AlIn₃As₂Sb₂ (space group P1, triclinic), neutral arsenic vacancy defect (next to 2 Al and 2 In), 32-atom cell, from the pure elements / r²SCAN+SOC (remark: doubtful: it includes the strain energy of another functional's geometry) / defect formation enthalpy ΔH_f 3.14 eV
TaRbSBr₄ (space group C2, monoclinic), neutral interstitial rubidium, 28-atom cell, from the pure elements / HSE06+D3(BJ) (remark: doubtful: it includes the strain energy of another functional's geometry) / defect formation enthalpy ΔH_f -1.11 eV
W₄STe₇ (space group Pm, monoclinic), neutral interstitial tungsten, 24-atom cell, from the pure elements / optB88-vdW (remark: doubtful: it includes the strain energy of another functional's geometry) / defect formation enthalpy ΔH_f 4.06 eV
NiCo₅Se₈ (space group I4̄m2, tetragonal), neutral nickel antisite on the selenium site (next to 4 Co), 28-atom cell, from the pure elements / r2SCAN meta-GGA (remark: doubtful: the cells may be in different spin or electronic states, so their differences needn't come from the stated change) / defect formation enthalpy ΔH_f 2.39 eV
Hf5Sn4 (space group P63/mcm), neutral Sn-on-Hf antisite (14-fold site), 36-atom cell, Hf-rich / DFT (PBEsol) / defect formation enthalpy ΔH_f 2.81 eV
Pd₄MgAs₂ (space group P1, triclinic), neutral arsenic vacancy defect (site 4 of 4), 28-atom cell, from the pure elements / HSE06 hybrid DFT (remark: doubtful: it includes the strain energy of another functional's geometry) / defect formation enthalpy ΔH_f 0.96 eV
L12 scandium trialuminide, neutral scandium vacancy defect, 32-atom cell, Sc-rich / rSCAN (remark: doubtful: it includes the strain energy of another functional's geometry) / defect formation enthalpy ΔH_f 2.58 eV
RbLiTe (space group P4/nmm), neutral Te vacancy, 48-atom cell, from the pure elements / DFT (PBEsol) / defect formation enthalpy ΔH_f 3.96 eV